DFT results

crystal, system, functional, remark, O 1s XPS binding energy shift (initial-state approximation) referenced to the mean of all O sites in the defect-free film [eV], initial-state ΔBE(O 1s) vs. the same atom without the defect [eV]
amorphous In-Ga-O with In:Ga = 1:2, "O atom (bonded to 2 In and 1 Ga; to 3 In and 1 Ga without the defect; 2.61 Å from the defect) at interstitial H (charge +1; as a hydroxyl; nearest metals Ga at 2.4 Å, In at 2.6 Å, In at 2.7 Å, In at 2.9 Å and Ga at 3.1 Å)", r²SCAN, "not checked against measurements; a learned potential made the glass; without the cell's charged background, about 0.2 eV higher per unit of positive charge; with the core hole its sign may differ", -0.22, 0.09
non-crystalline In–Ga–Zn oxide with [In]:[Ga]:[Zn] = 1:4:1, "O atom (bonded to 1 In, 1 Ga and 1 Zn; 3.89 Å from the defect) at interstitial H (charge -1; as a hydroxyl; nearest metals Ga at 2.4 Å, Ga at 2.5 Å, Ga at 2.6 Å, Ga at 3.0 Å and In at 3.1 Å)", r²SCAN, "not checked against measurements; a learned potential made the glass; metals trap two of the electrons, and in HSE06 such forms are almost never as stable as charge +1; without the cell's charged background, about 0.2 eV higher per unit of positive charge; with the core hole its sign may differ", -0.38, -0.20
amorphous In-Zn oxide (In:Zn = 1:2), "O atom (bonded to 4 Zn; to 1 In and 4 Zn without the defect; 2.50 Å from the defect) at an O vacancy (charge +2; the missing O was bonded to 3 Zn; nearest metals Zn at 2.1 Å, Zn at 2.2 Å, Zn at 2.8 Å, Zn at 2.8 Å and Zn at 3.2 Å)", r²SCAN, "not checked against measurements; a learned potential made the glass; without the cell's charged background, about 0.2 eV higher per unit of positive charge; with the core hole its sign may differ", 0.31, 0.33
non-crystalline In–Ga–Zn oxide with [In]:[Ga]:[Zn] = 2:3:1, "O atom (bonded to 2 In and 2 Zn; 3.85 Å from the defect) at an O vacancy holding one H (charge -1; as H on metal; the missing O was bonded to 2 In, 1 Ga and 1 Zn; nearest metals In at 1.7 Å, Zn at 2.2 Å, Ga at 2.3 Å, In at 3.1 Å and Ga at 3.4 Å)", r²SCAN, "not checked against measurements; a learned potential made the glass; it may ionize in a larger cell; metals trap two of the electrons, and in HSE06 such forms are almost never as stable as charge +1; without the cell's charged background, about 0.2 eV higher per unit of positive charge; with the core hole its sign may differ", -0.13, 0.28
amorphous In-Zn-O with In:Zn = 1:5, "O atom (bonded to 1 In and 3 Zn; to 2 In and 2 Zn without the defect; 3.94 Å from the defect) at interstitial H (charge -1; as H on metal; nearest metals Zn at 1.7 Å, In at 1.9 Å, In at 2.8 Å, Zn at 2.8 Å and Zn at 2.9 Å)", r²SCAN, "not checked against measurements; a learned potential made the glass; usually not the lowest form at this charge; without the cell's charged background, about 0.2 eV higher per unit of positive charge; with the core hole its sign may differ", -0.76, -0.35
amorphous Ga-Zn-O with Ga:Zn = 5:1, "O atom (bonded to 3 Ga; 3.40 Å from the defect) at an O vacancy (charge 0; the missing O was bonded to 3 Ga; nearest metals Ga at 1.6 Å, Ga at 1.7 Å, Ga at 2.3 Å, Ga at 3.2 Å and Ga at 3.3 Å)", r²SCAN, not checked against measurements; a learned potential made the glass; includes a lasting rearrangement of the glass; with the core hole its sign may differ, -0.12, -0.18
non-crystalline In–Ga–Zn oxide with [In]:[Ga]:[Zn] = 2:1:3, "O atom (bonded to 3 In and 1 Zn; 4.00 Å from the defect) at an O vacancy with one H 2.2 Å away (charge -1; as H on metal; the missing O was bonded to 1 Ga and 2 Zn; the metals nearest to the vacant site are In at 1.6 Å, In at 1.8 Å, Ga at 2.5 Å, Zn at 2.6 Å and Zn at 3.2 Å)", r²SCAN, "not checked against measurements; a learned potential made the glass; the structure isn't a minimum in HSE06; metals trap two of the electrons, and in HSE06 such forms are almost never as stable as charge +1; includes a lasting rearrangement of the glass; without the cell's charged background, about 0.2 eV higher per unit of positive charge; with the core hole its sign may differ", -0.16, 0.06
amorphous In-Ga-Zn oxide (In:Ga:Zn = 3:2:1), "O atom (bonded to 2 In, 1 Ga and 1 Zn; to 3 In, 1 Ga and 1 Zn without the defect; 3.92 Å from the defect) at interstitial H (charge -1; as a hydroxyl; nearest metals Ga at 2.3 Å, Ga at 2.5 Å, In at 2.6 Å, In at 3.1 Å and In at 3.2 Å)", r²SCAN, "not checked against measurements; a learned potential made the glass; metals trap two of the electrons, and in HSE06 such forms are almost never as stable as charge +1; includes a lasting rearrangement of the glass; without the cell's charged background, about 0.2 eV higher per unit of positive charge; with the core hole its sign may differ", 0.45, -0.04
amorphous In-Ga-Zn oxide (In:Ga:Zn = 1:3:6), "O atom (bonded to 1 In and 2 Ga; 3.93 Å from the defect) at interstitial H (charge +1; as a hydroxyl; nearest metals Zn at 2.2 Å, Zn at 2.4 Å, Ga at 2.4 Å, In at 2.7 Å and Zn at 2.8 Å)", r²SCAN, "not checked against measurements; a learned potential made the glass; without the cell's charged background, about 0.2 eV higher per unit of positive charge; with the core hole its sign may differ", -0.04, 0.07
non-crystalline In–Ga–Zn oxide with [In]:[Ga]:[Zn] = 2:1:2, "O atom (bonded to 2 In and 2 Zn; 3.37 Å from the defect) at an O vacancy holding one H (charge +1; as H on metal; the missing O was bonded to 1 Ga and 3 Zn; nearest metals Zn at 2.0 Å, Zn at 2.2 Å, Ga at 2.3 Å, Zn at 2.7 Å and Zn at 3.3 Å)", r²SCAN, "not checked against measurements; a learned potential made the glass; without the cell's charged background, about 0.2 eV higher per unit of positive charge; with the core hole its sign may differ", -0.38, 0.00
amorphous In-Ga-O with In:Ga = 3:1, "O atom (bonded to 2 In and 1 Ga; 3.74 Å from the defect) at an O vacancy holding one H (charge +1; as H on metal; the missing O was bonded to 2 In and 2 Ga; nearest metals Ga at 1.9 Å, In at 2.3 Å, Ga at 2.4 Å, In at 2.5 Å and Ga at 3.4 Å)", r²SCAN, "not checked against measurements; a learned potential made the glass; the structure isn't a minimum in HSE06; includes a lasting rearrangement of the glass; without the cell's charged background, about 0.2 eV higher per unit of positive charge; with the core hole its sign may differ", 0.16, 0.23
amorphous In-Zn-O with In:Zn = 2:1, "O atom (bonded to 4 In; 3.41 Å from the defect) at an O vacancy holding two H (charge 0; as two H on metals; the missing O was bonded to 1 In and 2 Zn; nearest metals Zn at 2.0 Å, In at 2.1 Å, Zn at 2.3 Å, In at 3.4 Å and In at 3.4 Å)", r²SCAN, not checked against measurements; a learned potential made the glass; with the core hole its sign may differ, 0.37, -0.20